First-principles data

## Br3ClH3I2Li3 in Cm
HSE06 results
computed bandgap: 5.10 eV

## NbV2Al in I4/mmm
r2SCAN results
V/N: 15.1 Å^3/atom

## ScAgSSe in Cm
MACE-MPA-0 (machine-learned potential) results
formation energy per atom: -1.15 eV/atom

## BiP2RbZn4 in R-3m
r2SCAN results
minimum optical phonon frequency ω_min at the Γ point (imaginary modes negative): 29.97 cm-1